DFT results

TiTe (space group Pnma), on the lattice of ZrTe
functional: PBEsol
mean density of states in a window of roughly ±0.4 eV centred on EF: 0.865 states/eV per atom
maximum zone-centre vibrational frequency of the computational cell: 205.2 cm^-1

Hg7STe6 (space group R-3m, No. 166)
functional: PBEsol
remark: doubtful
mean density of states in a window of roughly ±0.4 eV centred on EF: 0.475 states/eV per atom

Au3Zn2 (space group C2/m, No. 12)
functional: SG4
mean density of states in a window of roughly ±0.4 eV centred on EF: 0.245 states/eV per atom

TiCu2 (space group P6/mmm, No. 191)
functional: HSE06
mean density of states in a window of roughly ±0.4 eV centred on EF: 0.581 states/eV per atom

FeBe3 (space group P4/mmm), +1.6% uniaxial strain along [110], other dimensions held
functional: WC
remark: not the ground state
mean density of states in a window of roughly ±0.4 eV centred on EF: 0.525 states/eV per atom
maximum atom-resolved spin moment: 1.052 μB

Ba4Ga4Al3Si (space group I-42m, No. 121)
functional: PBEsol
remark: doubtful
mean density of states in a window of roughly ±0.4 eV centred on EF: 0.474 states/eV per atom
ΔE_mix vs. P4/nmm BaGaAl and P4/nmm BaGaSi: 14.11 meV per atom

ScMnFe4 (space group F-43m, No. 216)
functional: LDA
mean density of states in a window of roughly ±0.4 eV centred on EF: 1.251 states/eV per atom
DOS spin polarization near EF: 14.93 %
maximum atom-resolved spin moment: 3.312 μB

BaTaO3 (space group Cmmm), on the lattice of SrTaO3
functional: LDA
mean density of states in a window of roughly ±0.4 eV centred on EF: 0.202 states/eV per atom